Calculated properties

Task: estimate the r2SCAN+rVV10 result for C3H4AgN3 (Pna21).
Answer: mean Bader basin volume (Ag) 22.7 Å³, mean Bader basin volume (C) 7.9 Å³, mean Bader basin volume (N) 12.4 Å³ and mean Bader basin volume (H) 5.9 Å³

Task: estimate the r2SCAN+rVV10 result for Y8Ge3CTe4 (R-3m).
Answer: mean Bader basin volume (Y) 16.2 Å³, mean Bader basin volume (Ge) 34.5 Å³, mean Bader basin volume (C) 25.1 Å³ and mean Bader basin volume (Te) 39.8 Å³

Q: What does r2SCAN+rVV10 give for Cs1 H1 P1 S3 (Cm, No. 8)?
A: The mean Bader basin volume (Cs) is 37.3 Å³, the mean Bader basin volume (P) is 10.9 Å³, the mean Bader basin volume (H) is 4.4 Å³ and the mean Bader basin volume (S) is 32.1 Å³.

Q: What does r2SCAN+rVV10 give for α-lithium ditellurite?
A: The mean Bader basin volume (Li) is 3.1 Å³, the mean Bader basin volume (Te) is 18.8 Å³ and the mean Bader basin volume (O) is 15.5 Å³.

Task: estimate the r2SCAN+rVV10 result for Rb2GaAlS4 (Fddd).
Answer: mean Bader basin volume (Rb) 29.3 Å³, mean Bader basin volume (Ga) 12.3 Å³, mean Bader basin volume (Al) 4.9 Å³ and mean Bader basin volume (S) 36.5 Å³

Task: estimate the DFT-r2SCAN result for bismuth metasilicate (Pnma, No. 62).
Answer: mean Bader basin volume (Bi) 19.5 Å³, mean Bader basin volume (Si) 2.8 Å³ and mean Bader basin volume (O) 14.5 Å³

Q: What does r2SCAN+rVV10 give for Co1 Ni1 P2 S6 (C2, No. 5)?
A: The mean Bader basin volume (Ni) is 10.5 Å³, the mean Bader basin volume (Co) is 10.8 Å³, the mean Bader basin volume (P) is 10.9 Å³ and the mean Bader basin volume (S) is 24.0 Å³.

Q: What does DFT-r2SCAN give for La7 Ru2 Sn2 (Imm2, No. 44)?
A: The mean Bader basin volume (La) is 27.0 Å³, the mean Bader basin volume (Ru) is 33.2 Å³ and the mean Bader basin volume (Sn) is 42.1 Å³.